PET-OMat-S (machine-learned potential) run on plutonium ruthenium osmium boride (Pu2RuOsB8) in Amm2, #38 (remark: not the ground state) finished: enthalpy of formation = -0.5 eV per atom
DFT (r2SCAN) run on B5PAs3Sb in R3m, #160 finished: enthalpy of formation = 0.0 eV per atom